DFT results

rev-vdW-DF2 predicts that subsurface nitrogen occupying an interstitial position in Ru(0001) (N coverage 10.5 atoms/nm² (6 per cell), most weakly bound atom at its most stable site 2.15–4.3 Å below the surface, the rest staying adsorbed) (remark: this method missed its lab check on pure metals; reference state: metastable, as a structure with two adatoms bonded lies lower) has an energy with respect to surface-adsorbed N of 1.01 eV.